Calculated properties

We ran r²SCAN on BaMg6Ag4 (space group P-6m2) and found that its formation energy from the elements is -0.17 eV atom⁻¹.
We ran r2SCAN+rVV10 on TlTaOBr2Cl2 (space group #5) and found that its formation energy from the elements is -1.67 eV atom⁻¹.
When a randomly mixed alloy of Y0.75Sr0.25PtSn (space group #62) is calculated with r²SCAN, the formation energy from the elements is -1.10 eV atom⁻¹.
We ran r2SCAN+U on a randomly mixed alloy of Y0.125Gd0.875VO3 (space group #62) and found that its formation energy from the elements is -3.24 eV atom⁻¹.
When a randomly mixed alloy of CuRh0.5Ga0.5O2 (space group #166) is calculated with r²SCAN, the formation energy from the elements is -1.17 eV atom⁻¹.
We ran r2SCAN+rVV10 on SbTeSe4 (space group #10) and found that its formation energy from the elements is -0.09 eV atom⁻¹.
We ran r2SCAN+rVV10 on C5H3Br2HgI2N (space group #15) and found that its formation energy from the elements is -0.01 eV atom⁻¹.
We ran r²SCAN on a randomly mixed alloy of Pb0.238Ba0.762TiO3 (space group #99) and found that its formation energy from the elements is -3.20 eV atom⁻¹.